Simulation summary

Q: What does r²SCAN+D3(BJ)-ATM+SOC give for K substituting for Sr in orthorhombic SrSnO3 [Pnma] (1 in 8)?
A: The substitution energy is 5.2 eV.

Q: What does HSE12 give for Hf4IrAu [P4/mmm]?
A: The density of states within about 0.4 eV of the Fermi level is 0.341 states/eV per atom.

Task: estimate the DFT (LDA) result for monoclinic GaY4AsS2 [P2/m].
Answer: density of states within about 0.4 eV of the Fermi level 0.346 states/eV per atom

Task: estimate the DFT-PBEsol result for Sr$_3$PbTe$_4$ (110) [P4/mmm] (9.8-Å-thick slab).
Answer: ionization energy 4.5 eV

Task: estimate the DFT-HSE06 result for YRu$_6$P$_4$ [P$\bar{6}$m2].
Answer: density of states within about 0.4 eV of the Fermi level 0.311 states/eV per atom

Task: estimate the vdW-DF3-opt2 result for a 2D sheet of NaAlP$_2$Se$_6$ [C2] (layer count 3).
Answer: ionization energy 6.2 eV

Q: What does DFT-HSE06 give for P substituting for Se (site 1 of 2) in a sheet of ZrSe2I2 (1 in 12)?
A: The ionization energy is 5.9 eV.

Task: estimate the BLYP result for SnSiGe$_2$C [Cm].
Answer: theoretical band gap 0.0 eV

Q: What does rev-vdW-DF2 give for neutral zinc on the indium site (Zn$_{\mathrm{In}}$) in Rh$_2$ZnIn$_2$ [P4/mbm] (supercell of 30 atoms)?
A: The density of states within about 0.4 eV of the Fermi level is 0.401 states/eV per atom.

Task: estimate the DFT-r2SCAN result for titanium at the vanadium position (Ti$_{\mathrm{V}}$) (site 1 of 3) in V$_6$MoRu [P4/mmm] (substituted fraction x = 1/24).
Answer: substitution energy 0.4 eV

Q: What does DFT-HSE06 give for zinc at the gallium position (Zn$_{\mathrm{Ga}}$) (site 6 of 7) in Ga$_7$P$_6$As [R3m] (substituted fraction x = 1/21)?
A: The theoretical widest gap near the Fermi level is 1.926 eV and the theoretical gap between filled and empty levels is 0.000 eV.

Task: estimate the DFT-HSE06 result for SrPb$_2$F$_6$ [Immm].
Answer: lattice constant a 4.177 Å, lattice constant b 5.907 Å, lattice constant c 12.52 Å, density 6.622 g/cm³, mean distance to the nearest neighbour 2.535 Å and shortest distance between two atoms 2.521 Å

Q: What does DFT (LDA) give for neutral barium on the calcium site (Ba$_{\mathrm{Ca}}$) (next to 4 Ba, 6 Ca and 2 Sr) in Ba$_3$Sr$_3$Ca$_8$ [P$\bar{1}$] (supercell of 28 atoms)?
A: The density of states within about 0.4 eV of the Fermi level is 1.401 states/eV per atom.

Task: estimate the OFR2 result for Ca$_2$Au$_4$AgAl$_3$ [C222].
Answer: density of states within about 0.4 eV of the Fermi level 0.411 states/eV per atom

Task: estimate the r²SCAN+D3(BJ) result for a neutral vacancy on the strontium sublattice (V$_{\mathrm{Sr}}$) in SrGa$_2$O$_4$ [I$\bar{4}$2d] (supercell of 28 atoms).
Answer: net spin moment of the cell 2 μB and largest spin moment on one atom 0.199 μB

Q: What does DFT-HSE06 give for a neutral Ca-on-In antisite in Ca4Zn3In [I4/mmm] (32-atom cell, from the pure elements) (remark: doubtful: it includes the strain energy of another functional's geometry)?
A: The formation energy is 1.9 eV.